Calculated properties

Al(CH3)2Cp adsorbed on Al/Co-terminated CoAl(110)
functional: rev-vdW-DF2
remark: this method missed its lab check on binding energies; some starts fell apart, so it may be short-lived
harmonic free energy of adsorption at 10 Pa (200 °C): -0.37 eV
harmonic free energy of adsorption at 10 Pa (300 °C): -0.04 eV
harmonic free energy of adsorption at 10 Pa (400 °C): 0.30 eV

H2* on Ni/Si-terminated NiSi(111)
functional: r²SCAN+rVV10//rev-vdW-DF2
remark: the same calculation in rev-vdW-DF2 missed its lab check on binding energies
harmonic free energy of adsorption at 10 Pa (200 °C): 0.59 eV
harmonic free energy of adsorption at 10 Pa (300 °C): 0.71 eV
harmonic free energy of adsorption at 10 Pa (400 °C): 0.83 eV

AlH(CH3)Cl surface species on an Al3Ti(110) slab with aluminum termination
functional: RPBE//rev-vdW-DF2
remark: the same calculation in rev-vdW-DF2 missed its lab check on binding energies; some starts fell apart, so it may be short-lived
harmonic free energy of adsorption at 10 Pa (200 °C): 0.20 eV
harmonic free energy of adsorption at 10 Pa (300 °C): 0.47 eV
harmonic free energy of adsorption at 10 Pa (400 °C): 0.74 eV

SiH3N(CH3)2 adsorbed on the Si-terminated TiSi(210) surface (b < c < a)
functional: optB88-vdW//rev-vdW-DF2
remark: the same calculation in rev-vdW-DF2 missed its lab check on binding energies
harmonic free energy of adsorption at 10 Pa (200 °C): -0.14 eV
harmonic free energy of adsorption at 10 Pa (300 °C): 0.15 eV
harmonic free energy of adsorption at 10 Pa (400 °C): 0.45 eV

O2 on a tetragonal MoSi2(110) surface terminated by both Mo and Si atoms
functional: rev-vdW-DF2
remark: this method missed its lab check on binding energies; some starts fell apart, so it may be short-lived
harmonic free energy of adsorption at 10 Pa (200 °C): -1.57 eV
harmonic free energy of adsorption at 10 Pa (300 °C): -1.32 eV
harmonic free energy of adsorption at 10 Pa (400 °C): -1.08 eV

Co(acac)2 adsorbed on Si-terminated CoSi2(111), acac: acetylacetonate
functional: r²SCAN+rVV10//rev-vdW-DF2
remark: the same calculation in rev-vdW-DF2 missed its lab check on binding energies; may be bound too weakly, as this method favours another spin
harmonic free energy of adsorption at 10 Pa (200 °C): -0.52 eV
harmonic free energy of adsorption at 10 Pa (300 °C): -0.17 eV
harmonic free energy of adsorption at 10 Pa (400 °C): 0.17 eV

SiClI3 surface species on a NiSi2(111) slab with silicon termination
functional: r²SCAN+rVV10//rev-vdW-DF2
remark: the same calculation in rev-vdW-DF2 missed its lab check on binding energies
harmonic free energy of adsorption at 10 Pa (200 °C): 0.66 eV
harmonic free energy of adsorption at 10 Pa (300 °C): 0.93 eV
harmonic free energy of adsorption at 10 Pa (400 °C): 1.19 eV

Al(C2H5)F2* on Al/Rh-terminated RhAl(110)
functional: r²SCAN+rVV10//rev-vdW-DF2
remark: the same calculation in rev-vdW-DF2 missed its lab check on binding energies
harmonic free energy of adsorption at 10 Pa (200 °C): -0.81 eV
harmonic free energy of adsorption at 10 Pa (300 °C): -0.52 eV
harmonic free energy of adsorption at 10 Pa (400 °C): -0.25 eV

CoCp(CO)2 adsorbed on Co(0001)
functional: r²SCAN+rVV10//rev-vdW-DF2
remark: the same calculation in rev-vdW-DF2 missed its lab check on binding energies; its magnetic state may differ from rev-vdW-DF2's
harmonic free energy of adsorption at 10 Pa (200 °C): -1.27 eV
harmonic free energy of adsorption at 10 Pa (300 °C): -0.96 eV
harmonic free energy of adsorption at 10 Pa (400 °C): -0.67 eV

atomic I adsorbed on Si-terminated MnP-type RhSi(011) (axes b < a < c)
functional: r²SCAN+rVV10//rev-vdW-DF2
remark: the same calculation in rev-vdW-DF2 missed its lab check on binding energies
harmonic free energy of adsorption at 10 Pa (200 °C): -1.61 eV
harmonic free energy of adsorption at 10 Pa (300 °C): -1.40 eV
harmonic free energy of adsorption at 10 Pa (400 °C): -1.20 eV

SiH2Cl2/Mo(110)
functional: optB88-vdW//rev-vdW-DF2
remark: the same calculation in rev-vdW-DF2 missed its lab check on binding energies; some starts fell apart, so it may be short-lived
harmonic free energy of adsorption at 10 Pa (200 °C): -1.22 eV
harmonic free energy of adsorption at 10 Pa (300 °C): -0.97 eV
harmonic free energy of adsorption at 10 Pa (400 °C): -0.72 eV

Zn(C2H5)(acac) adsorbed on Ru(0001), acac: acetylacetonate
functional: r²SCAN+rVV10//rev-vdW-DF2
remark: the same calculation in rev-vdW-DF2 missed its lab check on binding energies
harmonic free energy of adsorption at 10 Pa (200 °C): -1.77 eV
harmonic free energy of adsorption at 10 Pa (300 °C): -1.44 eV
harmonic free energy of adsorption at 10 Pa (400 °C): -1.12 eV

BH2OC(CF3)(CHC(CF3)(O)) adsorbed on the Rh (211) facet
functional: rev-vdW-DF2
remark: this method missed its lab check on binding energies
harmonic free energy of adsorption at 10 Pa (200 °C): -1.60 eV
harmonic free energy of adsorption at 10 Pa (300 °C): -1.30 eV
harmonic free energy of adsorption at 10 Pa (400 °C): -1.00 eV

EtCpH adsorbed on Al/Ir-terminated IrAl(110), EtCpH: 1-ethylcyclopentadiene
functional: rev-vdW-DF2
remark: this method missed its lab check on binding energies
harmonic free energy of adsorption at 10 Pa (200 °C): -0.60 eV
harmonic free energy of adsorption at 10 Pa (300 °C): -0.30 eV
harmonic free energy of adsorption at 10 Pa (400 °C): 0.00 eV

CH3CHCH2* on Co/Si-terminated CoSi(100)
functional: r²SCAN+rVV10//rev-vdW-DF2
remark: the same calculation in rev-vdW-DF2 missed its lab check on binding energies; the slab's lower magnetic state isn't used
harmonic free energy of adsorption at 10 Pa (200 °C): -0.16 eV
harmonic free energy of adsorption at 10 Pa (300 °C): 0.11 eV
harmonic free energy of adsorption at 10 Pa (400 °C): 0.36 eV

MoOCl4 adsorbed on Si-terminated Mo3Si(110)
functional: r²SCAN+rVV10//rev-vdW-DF2
remark: the same calculation in rev-vdW-DF2 missed its lab check on binding energies
harmonic free energy of adsorption at 10 Pa (200 °C): -2.24 eV
harmonic free energy of adsorption at 10 Pa (300 °C): -1.96 eV
harmonic free energy of adsorption at 10 Pa (400 °C): -1.67 eV